Computed values

1. H-terminated Si(111) (one H per surface Si) after addition of 5.2 HCl per nm², recoil ejection of SiCl3 from the surface, outward momentum normal to the surface imparted to the entire SiCl3 moiety, attached via 1 Si–Si bond with its Si lying 1.72 Å beneath the topmost atom, 1.15 nm² simulation cell, 0 K: r²SCAN (remark: Bader's method divides the host's own bonds unreliably) Bader partial charge on the recoil silicon atom before it is kicked 1.83 e, average Bader charge on the bonded Si neighbours prior to recoil 1.49 e
2. bare Si0.5Ge0.5(100)-p(2×2) with asymmetric dimers, recoil ejection of Si from the surface, kick 25° from the outward normal at a random open azimuth to the Si atom, which has 3 Si-Ge bonds to the surface and lies 0.88 Å below the highest atom, 1.22 nm² cell at 0 K: r²SCAN (remark: Bader's method divides the host's own bonds unreliably) Bader partial charge on the recoil silicon atom before it is kicked 0.23 e, average Bader charge on the bonded Ge neighbours prior to recoil -0.16 e